First-principles data

## ZnSbF₅ (space group Cc)
DFT-r2SCAN results
mean electron effective mass: 0.82 m_e

## CaNb(PO4)2 (space group C2/m)
DFT-r2SCAN results
mean electron effective mass: 6.60 m_e

## K₃Sr₂RuO₆ (space group C2/m)
DFT-r2SCAN results
mean electron effective mass: 9.80 m_e

## LiBaP (space group P6̄m2)
r2SCAN+rVV10 results
mean electron effective mass: 0.26 m_e